Simulation summary

Q: What does r²SCAN+rVV10 give for MnSn2S2Cl2 (C2/m)?
A: The net magnetic moment μ is 0.00 μ_B/atom.

Q: What does band alignment (HSE06, as a correction to r²SCAN+rVV10) give for the (10-10) surface of Rb3RhIrI9 (P-6m2) (against: TiO2) (remark: about 0.5 eV less on a face of like energy)?
A: The CBO with respect to rutile TiO₂ (HSE06, lowest-energy surface) is 1.01 eV.

Task: estimate the r²SCAN+rVV10 result for Na₁₀YSb₉Te₂₀ (No. 15).
Answer: mean atomic volume 30.9 Å³/atom

Q: What does r²SCAN+rVV10 give for AlSi₁₂C₁₂NH (No. 164)?
A: The calculated band gap Eg of an isolated single layer is 0.43 eV.

Q: What does r²SCAN+rVV10 give for HfSb₂ (310) (No. 140)?
A: The surface energy σ is 1.22 J/m².

Task: estimate the r2SCAN meta-GGA result for Cu₅CoAs₂Se₄ (No. 187) (remark: the magnetic order is undecided).
Answer: highest magnetic moment on any atom 2.10 μ_B, net magnetization 0.13 T and absolute value of the spin polarization at EF 31 %

Q: What does r2SCAN meta-GGA give for HfTiAl2 (I4/mmm)?
A: The bulk modulus B is 117 GPa.

Q: What does RPBE give for LiPr₂Ni₂ (010) (No. 65)?
A: The RPBE E_ads(N₂, molecular) is -0.68 eV.

Q: What does r2SCAN meta-GGA give for KNaBa₇Al₁₂O₂₄Te (No. 160)?
A: The ρ is 3.51 g/cm³, the decomposition energy (negative if stable) is 14 meV atom⁻¹ and the cohesive energy per atom is 5.94 eV atom⁻¹.

Task: estimate the r2SCAN meta-GGA result for Ce₂N (No. 166).
Answer: net magnetic moment μ 0.00 μ_B/atom

Task: estimate the RPBE result for CuTe (0001) (No. 156).
Answer: ΔE_H (RPBE) -0.06 eV

Task: estimate the r²SCAN+U (on a learned potential's structures, which DFT didn't relax again where its forces were small, with any size correction from that potential's own relaxations) result for La2NiGaO6 (C2/m) (ion: O, by: vacancy, directions: 3) (remark: here with no correction for the supercell's size).
Answer: 3D percolation barrier for vacancy-mediated O migration 0.91 eV